| Crystal | Symmetry | System | Method | Remark | Result |
|---|---|---|---|---|---|
| Zr2IrCo3Si4 | P-4m2 | - | r²SCAN | - | formation energy -0.81 eV/atom |
| rhombohedral Ba3PtPd8 | R-3m | lattice parameters set to Ca3PtPd8 values | AM05 | - | calculated energy gap 0.00 eV |
| Heusler MnCo2Ge | - | +2% biaxial strain parallel to (111), zero out-of-plane strain | GGA-PBEsol | - | average distance from each atom to its closest neighbor 2.446 Å; shortest Co–X distance (X in the first shell) 2.444 Å; longest Co bond length in the first coordination shell 2.493 Å |
| SrRu2Pb2 | I4/mmm | - | r²SCAN | - | V/N 24.4 Å^3/atom |
| Sc2Ti2BiSb | I4mm | - | DFT-LDA | - | D(E) averaged from about 0.2 eV below to about 0.2 eV above EF 1.200 states/eV per atom |
| tetragonal TiTa7 | P4/mmm | -1% strain applied along the [001] axis | r²SCAN | - | calculated energy gap 0.00 eV |
| monoclinic Sr4CaSnS6 | C2/m | - | PBEsol+D3 | doubtful: it includes the strain energy of another functional's geometry | formation energy -2.11 eV/atom |
| Y3CuSe6 | P-1 | +3% uniaxial strain along [001], other dimensions held | GGA-PBEsol | - | calculated energy gap 0.00 eV |
| monoclinic Y6P2SbAs3 | Cm | - | r2SCAN+D3(BJ)-ATM | doubtful: it includes the strain energy of another functional's geometry | formation energy -1.78 eV/atom |
| Rh8Ga | I4/mmm | - | GGA-PBEsol | - | D(E) averaged from about 0.2 eV below to about 0.2 eV above EF 1.509 states/eV per atom |
| tetragonal Ba2CoZnN | P4/mmm | - | SevenNet-l3i5 (machine-learned potential) | - | second-order elastic constant C44 15.40 GPa; Poisson's ratio (Voigt–Reuss–Hill average) 0.260; longitudinal sound velocity vl (polycrystalline) 3.704 km/s; isotropic aggregate VS 2.111 km/s; Debye characteristic temperature from elastic data 239.1 K |
| BaSrF2 | R-3m | - | PBEsol0 | - | V/N 27.5 Å^3/atom |